Computed values

crystal & symmetry & functional & result \\
\hline
tetragonal ZnRu$_{2}$Hf$_{3}$ & P4/mmm & r2SCAN & colour CIELAB (L*) 78; colour CIELAB (a*) 1; colour CIELAB (b*) 4; colour CIELAB (C*) 4 \\
Mo3Al2GeSi3 & C2 & r2SCAN & bulk modulus 194 GPa \\